DFT results

| compound | space group | system | method | V/N [Å³/atom] |
|---|---|---|---|---|
| PbWF6 | Fm-3m | - | PET-MAD-S 1.6 (machine-learned potential) | 21.8 |
| SrAu2AgGe | Imm2 | - | BEEF-vdW | 23.9 |
| tetragonal Ba6AlGaO10 | No. 121 | - | PBEsol | 16.5 |
| orthorhombic TiPt4Al | No. 65 | (001) plane strained biaxially by +3% | HSE06 | 15.2 |
| orthorhombic HgPb3S2Se2 | No. 25 | - | LDA | 24.8 |
| tetragonal Zr2Ti2GeSi | No. 99 | (001) plane strained biaxially by +2% | r²SCAN | 18.4 |
| rhombohedral ScPdCuNi3 | No. 160 | - | HSE06 | 12.9 |
| La4NiPt3Si4 | C2 | at 1 GPa | r²SCAN | 21.6 |
| trigonal GeSi2 | No. 164 | at 1 gigapascals | Tersoff (force field) | 20.6 |
| Ca4SeTe3 | Cmmm | - | HSE06 | 30.9 |
| cubic CaSnF6 | No. 225 | - | vdW-DF-cx | 19.4 |
| rhombohedral Hg4Be3Se2Te5 | No. 160 | - | PBEsol | 27.4 |
| monoclinic Cd3Al3Bi3SeS2 | No. 8 | - | PBEsol | 28.7 |
| tetragonal TaNbCo4Al6 | No. 139 | (100) plane strained biaxially by -0.5% | r²SCAN | 12.9 |
| orthorhombic Ir2AuZn3 | No. 65 | - | SOGGA | 13.8 |
| monoclinic Ba2MgIn3 | No. 8 | (001) plane strained biaxially by -1.5% | HISS | 32.2 |
| tetragonal Sc2HfCu | No. 123 | - | vdW-DF3-opt2 | 19.4 |
| FrLuS2 | P63/mmc | - | PET-MAD-S 1.6+D3(BJ) (machine-learned potential) | 28.2 |
| hexagonal Hf4InC2As | No. 187 | - | LDA | 16.0 |
| monoclinic BiInS3 | No. 11 | (010) plane strained biaxially by -0.8% | r²SCAN | 25.5 |
| orthorhombic Pb3HgSn2Te6 | No. 38 | - | HSE06 | 32.9 |
| cubic Fe2Pt | No. 227 | - | PET-OMat-S (machine-learned potential) | 12.9 |
| cubic Al4PN3 | No. 221 | - | LDA | 10.1 |
| hexagonal CdPbSSe | No. 187 | - | PBEsol | 24.1 |
| MgCN2 | R-3m | - | PET-OMAD-S (machine-learned potential) | 10.8 |
| triclinic GaBiSSe3 | No. 1 | - | LDA | 28.3 |
| trigonal Cd2ZnSSe2 | No. 156 | - | HSE03 | 25.9 |
| orthorhombic BaHfAu2Ga2 | No. 38 | - | HSE06 | 23.0 |
| D022 zirconium trialuminide | - | - | PET-OMat-S (machine-learned potential) | 17.6 |
| monoclinic BaSr2CaSe4 | No. 10 | under uniaxial strain of -1% in the [100] direction | mBEEF | 31.6 |
| monoclinic Li5InO4 | No. 10 | - | r²SCAN | 9.1 |
| Ga4AlAs3Sb2 | R3m | - | MS1 | 25.5 |